{"formula": "LiSi2N3", "sg": "Cmc21", "case": "gap: G0W0", "xc": "the Bethe-Salpeter equation (on r²SCAN's bands, from G0W0's gap)", "computed photon energy of the first bright exciton (counted from G0W0's gap) [eV]": 7.15}